PBEsol on HSE06 geometries gives interstitial H (charge -1; 3.1 Å into the amorphous ZrO2 from the interface; nearest its centre are H at 0.0 Å, Zr at 2.0 Å and Zr at 2.1 Å) in a stack of amorphous ZrO2 on amorphous SiO2 (remark: atoms' shifts narrowly missed their lab check; one small model of the interface) an initial-state Zr 3d binding-energy shift caused by the defect (one atom 2.0 Å from the defect's centre) of -0.40 eV, an initial-state Zr 3d binding-energy shift caused by the defect (one atom 2.1 Å from the defect's centre) of -0.15 eV, an initial-state O 1s binding-energy shift caused by the defect (mean over 2 atoms 2.3 Å from the defect's centre, the lower in value of 2 sorts there) of -0.33 eV, an initial-state O 1s binding-energy shift caused by the defect (one atom 2.3 Å from the defect's centre, the higher in value of 2 sorts there) of -0.25 eV, an initial-state O 1s binding-energy shift caused by the defect (one atom 2.4 Å from the defect's centre) of -0.15 eV and an initial-state Zr 3d binding-energy shift caused by the defect (one atom 2.5 Å from the defect's centre) of 0.00 eV.